According to GFN1-xTB (tight binding), TaMo$_{3}$S$_{6}$Se$_{2}$ in Imm2 has a density of states N(E) averaged over approximately E$_{F}$ ± 0.4 eV of 0.357 states/eV per atom.
According to r2SCAN, AlB$_{5}$P$_{6}$ in Amm2 (P = 4 GPa) has a density of states N(E) averaged over approximately E$_{F}$ ± 0.4 eV of 0.082 states/eV per atom.
According to rSCAN, Ge$_{3}$Si$_{5}$C$_{5}$Sn$_{3}$ in P3m1 has a density of states N(E) averaged over approximately E$_{F}$ ± 0.4 eV of 0.145 states/eV per atom.
At the vdW-DF-cx level, Co$_{3}$NiGe$_{2}$ in Pm shows a density of states N(E) averaged over approximately E$_{F}$ ± 0.4 eV of 0.996 states/eV per atom, a spin polarisation near the Fermi level of -16.95 % and a largest local spin magnetic moment μ$_{spin}$ of 0.504 Bohr magnetons.
According to r2SCAN, Zr$_{3}$NbN$_{4}$ in P4/mmm has a density of states N(E) averaged over approximately E$_{F}$ ± 0.4 eV of 0.374 states/eV per atom.
At the r2SCAN level, Ba$_{4}$Bi$_{3}$ in I$\bar{4}$3d (remark: doubtful) shows a density of states N(E) averaged over approximately E$_{F}$ ± 0.4 eV of 0.629 states/eV per atom.
At the PBE+D3(BJ) level, NbW$_{3}$S$_{8}$ in P$\bar{6}$m2 (-3% (0001) biaxial strain) shows a density of states N(E) averaged over approximately E$_{F}$ ± 0.4 eV of 0.197 states/eV per atom, an E(ε) − E(0) of 30.61 meV per atom and an average in-plane stress (tensile positive) of -9.589 GPa.
At the PBEsol level, hexagonal Laves phase HfFe$_{2}$ (P = 15 GPa) shows a density of states N(E) averaged over approximately E$_{F}$ ± 0.4 eV of 1.072 states/eV per atom, a spin polarisation near the Fermi level of -8.48 % and a largest local spin magnetic moment μ$_{spin}$ of 1.402 Bohr magnetons.